Co5Mn2O8 (Immm)
functional: r²SCAN+U
magnetic moment: 0.3 μB/atom

dhcp Co (P63/mmc)
functional: DFT (PBE)
largest atomic moment: 1.73 μB
magnetisation: 1.76 T
size of the spin polarisation at Fermi level: 65 %
lead of parallel spins over the best other order: 103 meV per magnetic atom
experiment: Co (hcp, P63/mmc): saturation magnetisation 1.82 T (0 K); Co (phase not stated): ordered moment 1.71 μB (for Co, spin moment, 3d plus 4s, neutron diffraction)